Calculated properties

hydrogen interstitial defect in amorphous In-Ga-Zn oxide of metal composition In:Ga:Zn = 1:3:6, site-averaged value
functional: HSE06 hybrid DFT
remark: a learned potential made the glass; probably too shallow; leaves out levels buried in the valence band, so may be too shallow
filled Kohn-Sham level of H relative to the conduction band minimum, charge -1: -2.16 eV

α-cristobalite SiO₂ (101) with silanol number α_OH = 4.9 nm⁻² (single silanols), O atom (in C3H11HfO6Ti; bonded to C and Ti; one of 2 alike) of the adsorbed product of the step Hf-O-H* + Ti(OMe)4 → Hf-O-Ti(OMe)3* + MeOH (earlier: HfCl4 binds at O-H and loses Cl as HCl, then H2O replaces the grafted group's Cl with OH, releasing HCl (three times)), adsorbed at an areal density of 0.61/nm²
functional: r²SCAN ΔSCF on r²SCAN+rVV10 geometries
remark: its lab check passed, but had no case like this; the product may have lower forms
O 1s core-electron binding energy (CEBE) from the adsorbate-free substrate's vacuum level on a scale anchored to one measured line: 537.56 eV
O 1s core-level shift with respect to the substrate line: -0.41 eV
initial-state contribution to the O 1s core-level shift relative to the substrate peak: 0.18 eV
final-state term of ΔE_B(O 1s) relative to the substrate peak: -0.59 eV

amorphous In-Ga-Zn-O (In:Ga:Zn = 2:1:1), Ga atom (bonded to 5 O at 1.81 to 2.16 Å), no defects, quench #7
functional: r2SCAN meta-GGA
remark: such values missed their lab check; a learned potential made the glass
⁷¹Ga C_Q: 18.7 MHz
asymmetry parameter η of the electric field gradient tensor: 0.61

m-ZrO₂(-111) hydroxylated with 4.5 bridging OH nm⁻², reaction O-H* + MoO2Cl2 → O-MoO2Cl* + HCl at a full inhibitor layer of acetic acid (bound by AcOH + OH* → C2H3O2* + H2O; 4.5 per nm²), less one molecule per cell,, cell footprint 1.33 nm²
functional: r²SCAN+rVV10
Bader atomic charge of the H atom taking part in the reaction, at the transition state: 0.61 e
Bader atomic charge of the Mo atom taking part in the reaction, at the transition state: 2.59 e
Bader atomic charge of the Cl atom taking part in the reaction, at the transition state: -0.70 e